First-principles data

At the r2SCAN+rVV10 level, triclinic C12H18Cl4N4Zn (P-1) shows a number of 2p electrons per nitrogen atom in filled states of 3.9, an occupied N 2p band centre relative to the VBM of -6.28 eV, a number of 1s electrons per hydrogen atom in filled states of 0.6, an occupied H 1s band centre relative to the VBM of -6.06 eV, a number of 3d electrons per zinc atom in filled states of 10 and an occupied Zn 3d band centre relative to the VBM of -5.31 eV. At the r²SCAN level, tetragonal lanthanum copper arsenide LaCu4As3 (P4/mmm) shows a real part of the relative permittivity at 633 nm of -1.3 and an ε″(633 nm) of 9.9. According to r2SCAN+rVV10 shifted to the HSE06 gap, triclinic C49H26 (P1) has a refractive index n at 29° from [100] (λ = 589 nm) of 1.65, a 589 nm refractive index for polarization 16° off the c-axis of 2.47 and a refractive index at 589 nm nearly normal to the ac plane of 3.07. According to r²SCAN, CuS3I (P1) has a r²SCAN energy gap without spin-orbit interaction of 1.55 eV. At the r²SCAN level, orthorhombic ordered Ta0.5Nb1.5Ru (Cmmm) shows a nearest-neighbour Nb–Ru distance of 2.73 Å and a nearest-neighbour Ta–Nb distance of 2.77 Å. At the r²SCAN level, ThO2 (Pnma) shows a single-crystal elastic constant C11 of 321 GPa, a single-crystal elastic constant C12 of 99.1 GPa, a single-crystal elastic constant C13 of 124 GPa, a single-crystal elastic constant C22 of 268 GPa, a single-crystal elastic constant C23 of 115 GPa and a single-crystal elastic constant C33 of 268 GPa. According to r²SCAN, monoclinic AlBi3Sb2O11 (Pc) has a ΔHf of -1.75 eV atom⁻¹. According to r²SCAN, YNi4In (Cmmm) has an avg. Bader charge (Y) of 1.70 e, an avg. Bader charge (Ni) of -0.43 e and an avg. Bader charge (In) of 0.03 e. According to r²SCAN, tetragonal magnesium rhodium germanide Mg3Rh4Ge (P4/mmm) has a volume-normalised absorption cross-section of a small spherical particle in water over 400–700 nm of 19 μm²/μm³ and a volume-normalised absorption cross-section of a small spherical particle in water over 700–1350 nm of 7.1 μm²/μm³. At the r2SCAN+rVV10 shifted to the HSE06 gap level, monoclinic cesium lithium plutonium iodide Cs2LiPuI6 (C2/m) shows a refractive index for 589 nm light polarised parallel to the a-axis of 1.88, a refractive index nb at 589 nm of 1.89 and a refractive index at 589 nm normal to the ab plane of 1.90. At the r2SCAN+rVV10 level, La6AsSe5 (C2/m) shows an unscreened free-electron (Drude) plasma energy of 4.75 eV, a lowest principal unscreened plasma frequency of 4.61 eV, a lowest plasmon frequency of 11.39 eV, a solar absorptance of an opaque sample of 49 %, a light transmittance τv of a 10 nm layer of 74 % and a bandwidth of hyperbolic dispersion of 0.00 eV. According to r²SCAN, orthorhombic intermetallic Fe5Pt6Al (Cmmm) has a D(EF) with spin-orbit interaction of 0.54 per eV per atom and a spin-orbit-corrected cohesive energy E_coh of 5.24 eV atom⁻¹. At the r2SCAN+U level, Ba3CuTi2O8 (C2/m) shows a magnetic moment on the copper atom of 0.73 μ_B. At the r2SCAN+U level, AgMn6(P3O10)(P2O7)2 (P21/m) shows a nearest-neighbour P–O distance of 1.50 Å, a nearest-neighbour Mn–O distance of 2.08 Å and a nearest-neighbour Ag–O distance of 2.41 Å. At the r2SCAN+U level, cubic calcium chromium niobium oxide Ca2CrNbO6 (Fm-3m) shows a largest on-site spin moment (sphere-integrated) of 2.30 μ_B. At the r2SCAN+U level, monoclinic MnNiBa2ClF7 (P21/m) shows an effective density of states in the valence band at 300 K of 7.5e+20 cm^-3, an E(VB) − E(VB−1) in the spin channel of the valence-band maximum of 0.00 eV and an absolute VBM↑–VBM↓ separation of 1.59 eV.